Computed values

When Ca<sub>2</sub>LaFe<sub>2</sub>GaO<sub>8</sub> (Pm) is calculated with HSE06, the theoretical band gap is 3.47 eV.